Simulation summary

* Li3Mn3SbO8 (space group C2/m), +2.4% biaxial strain in the (001) plane: DFT-PBEsol longest O–X distance (X = first-shell neighbor) 2.446 Å, out-of-plane strain ε<sub>⊥</sub> for the (001) orientation -1.176 %